{"compound": "Li3Co2Mn3O8", "space_group": "Fmm2", "method": "r2SCAN+U", "maximum local magnetic moment [μ_B]": 3.42, "μ_0M [T]": 0.62, "energy of the lowest non-ferromagnetic order relative to the ferromagnetic state [meV per magnetic atom]": -34}
{"compound": "Cr4UC4", "space_group": "I4/m", "method": "DFT (r2SCAN)", "remark": "the magnetic order is undecided", "maximum local magnetic moment [μ_B]": 1.46, "μ_0M [T]": 0.00, "absolute value of the spin polarization at E_F [%]": 0.00, "energy of the lowest non-ferromagnetic order relative to the ferromagnetic state [meV per magnetic atom]": -17.2}